Computed values

crystal	space group	method	remark	result
cubic RuMnTaTi	F-43m, cubic	DFT (r2SCAN)	-	mean Bader charge (Ti) 1.40 e; mean Bader charge (Ta) 0.91 e; mean Bader charge (Mn) -0.60 e; mean Bader charge (Ru) -1.71 e
hexagonal Al2CoTa6	P-62m, hexagonal	DFT (r2SCAN)	-	mean Bader basin volume (Ta) 17.6 Å³; mean Bader basin volume (Co) 15.4 Å³; mean Bader basin volume (Al) 14.2 Å³
rhombohedral IrMg2H7	R-3m, rhombohedral	DFT (r2SCAN)	-	cohesive energy with spin-orbit coupling 2.99 eV/atom
orthorhombic YLa3Sb2	Ibam, orthorhombic	r²SCAN+rVV10	-	states at the Fermi level per eV per atom of its element (La 5d) 0.75; states at the Fermi level per eV per atom of its element (La 4f) 0.058; states at the Fermi level per eV per atom of its element (Y 4d) 0.58; states at the Fermi level per eV per atom of its element (Sb 5s) 0.007; states at the Fermi level per eV per atom of its element (Sb 5p) 0.085
Ba2ZnIn	P4/mmm	DFT (r2SCAN)	-	formation energy -0.3 eV/atom
TiMoAs4	Cm	DFT (r2SCAN)	-	permittivity at 633 nm (ε1) 16; permittivity at 633 nm (ε2) 25
hexagonal AlGa2Hf6	P-62m, hexagonal	DFT (r2SCAN)	-	mean Bader basin volume (Hf) 18.4 Å³; mean Bader basin volume (Ga) 23.8 Å³; mean Bader basin volume (Al) 21.9 Å³
trigonal C6H16ClN	P31c, trigonal	r²SCAN+rVV10	-	quadrupole coupling size (Cl) 3.59 MHz; highest NQR line (Cl) 1.80 MHz
LaMnGaO5	Pbam	r²SCAN+U	-	net magnetic moment 0.0 μB/atom
orthorhombic In4Pt4La3	Immm, orthorhombic	DFT (r2SCAN)	-	electrons per atom (filled shells, In 5s) 1.1; band centre from the Fermi level (filled shells, In 5s) -5.97 eV; electrons per atom (filled shells, In 5p) 2.0; band centre from the Fermi level (filled shells, In 5p) -3.04 eV
tetragonal Li8N2Te	I41md, tetragonal	r²SCAN + SOC	-	r2SCAN gap with the coupling 2.93 eV
orthorhombic GaBa4Sb	Pnma, orthorhombic	DFT (r2SCAN)	-	quadrupole coupling size (Sb) 82.7 MHz; highest NQR line (Sb) 24.2 MHz
Ba2Ag3ZnIn4	P-4m2	DFT (r2SCAN)	-	formation energy -0.4 eV/atom
cubic GaMg2Li	Fm-3m, cubic	DFT (r2SCAN)	-	formation energy -0.2 eV/atom
Sr2ErCu2GaO7	Ima2	DFT (r2SCAN)	4f levels left out; 4f moments left out	computed least direct gap slope with log volume -0.23 eV; log moment slope with log volume 0.36; hydrostatic bulk modulus 119 GPa
monoclinic CrLi2P2O7	P21, monoclinic	r²SCAN+U	-	electron mass (along b) 4.0 m_e; electron mass (along c) 5.3 m_e
Ho4O4(BO3)Cl	P21/c	DFT (r2SCAN)	-	mean Bader basin volume (Ho) 13.3 Å³; mean Bader basin volume (B) 1.5 Å³; mean Bader basin volume (O) 13.8 Å³; mean Bader basin volume (Cl) 26.8 Å³
rhombohedral LaHBrCl	R3m, rhombohedral	r²SCAN+rVV10	-	hole mass (in the ab plane) 2.1 m_e; hole mass (along c) 5.0 m_e
monoclinic HgCu2K3Cl9	C2/m, monoclinic	hybrid DFT (HSE06)	-	sizes of the largest moments within atomic spheres (Cu) 0.66 μB
MgAl2Se2S2	R-3m	r²SCAN+rVV10 shifted to the HSE06 gap	-	refractive index at 589 nm (across c) 2.33; refractive index at 589 nm (along c) 2.34
Ho2NiB4O10	P21/c	r²SCAN+U	-	mean Bader charge (Ho) 2.25 e; mean Bader charge (Ni) 1.31 e; mean Bader charge (B) 2.43 e; mean Bader charge (O) -1.55 e
hexagonal Zn3Ca2Sr2Si5	P-6m2, hexagonal	DFT (r2SCAN)	-	wavelength (dip in reflectance) 420 nm; reflectance (dip in reflectance) 40 %
cubic SnCaFr2Cl6	Fm-3m, cubic	r²SCAN+rVV10	-	formation energy -2.2 eV/atom
orthorhombic CuGdBaTeSe2	Cmcm, orthorhombic	hybrid DFT (HSE06)	-	computed least direct gap 1.68 eV; computed band gap with spin-orbit coupling 1.39 eV
hexagonal GaK3Cs6Sb4	P63/mmc, hexagonal	hybrid DFT (HSE06)	-	computed band gap 1.4 eV
orthorhombic PtZrHf	Pnma, orthorhombic	DFT (r2SCAN)	-	interband ε2 (3 eV) 13; interband ε2 (5 eV) 13
cubic AlAuNb6	Pm-3, cubic	DFT (r2SCAN)	-	reflectance (450 nm) 59 %; reflectance (550 nm) 62 %; reflectance (633 nm) 66 %; reflectance (650 nm) 67 %
rhombohedral HfIn2MgO6	R3, rhombohedral	r²SCAN shifted to the HSE06 gap	-	onset of direct absorption at 1 per μm 4.27 eV; computed onset above band gap 0.09 eV; onset of direct absorption at 10 per μm 5.04 eV; direct absorption at 589 nm 0.00 per μm; efficiency of an ideal solar cell 0.5 μm thick by direct absorption 0.0 %
ScMnPt6	P4/mmm	DFT (r2SCAN)	-	shear modulus 93.4 GPa; Young's modulus 246 GPa; Poisson ratio 0.32; density 17.2 g/cm³; hydrostatic bulk modulus 222 GPa; universal anisotropy index 0.33
hexagonal SnPd2La	P63/mmc, hexagonal	DFT (r2SCAN)	-	width of hyperbolic range 0.00 eV; mean interband ε2 from 800 to 2500 nm 16
monoclinic VGaCa2O6	P21/c, monoclinic	DFT (r2SCAN)	-	formation energy -2.8 eV/atom
monoclinic Cm2Br5	P21/m, monoclinic	r²SCAN+rVV10	-	computed band gap 0.4 eV